Calculated properties

formula & system & method & remark & result \\
\hline
H interstitial near the interface of SiO$_2$ on the (0001) and (000-1) faces of 4H-SiC, model 3 & 2.4 Å into the amorphous SiO2 from interface 2, the C face, (000-1), of 4H-SiC against SiO2, bonded to 1 O at charge +1, bonded to 1 O at charge -1 & HISS & one site in one model; includes a wider rearrangement of the stack; its rebonding leaves an atom further out short of a bond; involves a charge that breaks a bond of the interface's own; the H stays a proton, with its electrons on the stack's own atoms; the same calculation in HSE06 missed its lab check & (0/-1) charge transition level above the VBM of 4H-SiC 2.36 eV \\
bare Si(111), with adatoms and rest atoms (2×2) & surface Si atom (bonded to 3 Si, and to Cl of the adsorbate; 1.3 Å below the adsorbate-free surface's top heavy atom) beside reacted AlMe2Cl (split into CH3AlCl (on Si) and CH3 (on Si)), coverage 0.65 per nm² & r2SCAN on r2SCAN+rVV10 geometries & the real surface's full reconstruction is left out; other products may be lower & ground-state partial charge on Si from Bader analysis 0.20 e; Bader charge of Si with the core hole (hole charge included) -0.70 e \\
clean (0001) surface of β-Si$_3$N$_4$ & C atom (bonded to 2 H, N and C; C-N 1.46 Å, C-C 1.53 Å; one of 3 alike) of intact adsorbed Hf(NEtMe)4, coverage 0.67 per nm² & HSE06 ΔSCF on r2SCAN+rVV10 geometries & not checked against measurements; the surface is metastable, as it has a lower form; partly dissociated, with a bond stretched by over 18% & C 1s CLS relative to C bonded to 2 H, one N and one C in an isolated Hf(NEtMe)4 molecule 0.42 eV \\
Si substituting for Ir at the coincidence interface of IrAl(110) with Ta-terminated WC-type TaN(0001) & one solute atom per 1.14 nm², matched at 9:16 surface cells, rotated by 5.9°, TaN strained by -0.4% and -4.2% & DFT (r2SCAN) & this method missed its lab check; an idealized interface, with no sites tried inside the TaN; the host has moments that may be an artifact; the conductor would break within itself first & Rice-Wang ΔW$_{sep}$ per solute, solute retained on the cleaved IrAl surface (< 0 embrittling) -0.61 eV; change in interfacial work of separation ΔW$_{sep}$ per area, solute on the IrAl side after fracture -0.09 J/m^2 \\
gaseous germanium tetrachloride (GeCl4) & Cl atom (bonded to Ge; one of 4 alike), isolated molecule & all-electron r2SCAN ΔSCF on r2SCAN+rVV10 geometries & - & E$_B$(Cl 2p3/2) − E$_B$(Cl 2p3/2, Cl bonded to H in HCl gas) -0.83 eV \\
gas-phase abstraction MoCp2Cl2 + H → MoCp2Cl + HCl & - & r2SCAN-D4 on a saddle from the learned potential OrbMol-v2 & not checked against measurements; DFT didn't confirm this saddle & relative electronic energy of the doublet TS (separated reactants = 0) 10.7 kJ mol⁻¹ \\
buckled-dimer Si$_{0.5}$Ge$_{0.5}$(100)p(2×2) surface without adsorbates & O atom (bonded to H and C, and to Si of the surface) of intact adsorbed EtOH, coverage 0.82 per nm² & PBEsol ΔSCF on r2SCAN+rVV10 geometries & one random arrangement of the alloy & E$_B$(O 1s) (adsorbate-free surface E$_{vac}$ = 0, calibrated to one experimental line) 539.46 eV \\
Cu(dmap)2 adsorbed on Al-terminated θ-CuAl2(001) precovered with 5.5 CH3 per nm² & 1.83 nm² cell, dmap: 1-dimethylamino-2-propoxide & r2SCAN+rVV10//rev-vdW-DF2 & the same calculation in rev-vdW-DF2 missed its lab check on clean surfaces; the surface itself rearranges; the layer rearranges into a higher form than its reference, and a lower one may exist; a bond is so stretched that an adsorbate may be little more than its pieces; the clean surface was searched harder than the layer & change in adsorption energy relative to the clean surface (positive = weaker binding) 1.26 eV \\